* TaNb<sub>3</sub>C<sub>3</sub> in R3m, neutral tantalum vacancy (V<sub>Ta</sub>), 28-atom supercell, +1.5% in-plane biaxial strain, (0001)-oriented in the ordered crystal's frame: PBE average displacement of first-nearest-neighbor atoms away from the defect site -0.002 Å, maximum host-atom displacement Δr<sub>max</sub> 0.115 Å
* Hf<sub>3</sub>SnSe<sub>2</sub>S<sub>6</sub> in C2/m, freestanding sheet, 1L: PBE VBM depth below vacuum 6.33 eV
* Ge7C in Cm, Al substituting for Ge (site 6 of 7), 14.3% Al: vdW-DF (remark: doubtful) DOS near E<sub>F</sub> (about ±0.4 eV) 0.200 states/eV per atom
* gray As in R-3m, (11-20) surface, 17.1 Å film: PBEsol theoretical band gap 0.00 eV; vs experiment: bulk As (grey amorphous): band gap = 1.2 eV (300 K)
* fcc Ir(001) slab, 9.6 Å thick: LDA DOS near E<sub>F</sub> (about ±0.2 eV) 1.032 states/eV per atom
* ordered Zr<sub>0.5</sub>Ti<sub>0.5</sub>N(100) slab in Pmmn, 7.7 Å thick: PBE specific surface energy 2.35 J/m2
* Ta<sub>3</sub>S<sub>5</sub>Te in Cm, freestanding sheet, 1L: optB88-vdW (remark: doubtful) electron work function 5.48 eV
* BaFe2PbO6 in P4/mmm: LDA DOS near E<sub>F</sub> (about ±0.4 eV) 0.335 states/eV per atom, spin polarisation of the electronic states near the Fermi level -4.82 %, max. atomic spin moment m<sub>s</sub> 2.705 μ_B
* HfNb<sub>2</sub>CN<sub>2</sub> in Immm: PET-OMat-S (machine-learned potential) compression modulus 264 GPa
* TiTaC<sub>2</sub> in R-3m: PBE (remark: doubtful: it includes the strain energy of another functional's geometry) formation enthalpy -0.84 eV per atom
* Ta2AsP in Imm2, (010) surface, 6.8 Å film: PBEsol mean nearest-neighbour distance 2.503 Å, distance between the top and bottom atomic planes of the slab 5.615 Å, smallest interatomic separation 2.467 Å
* RuCoIrNiSi<sub>8</sub> in Pmm2: PET-OMat-S (machine-learned potential) isotropic shear modulus μ (Hill approximation) 30.92 GPa, Young's modulus (Voigt–Reuss–Hill average) 87.15 GPa, maximum phonon frequency at Γ (simulation cell) 367.3 cm-1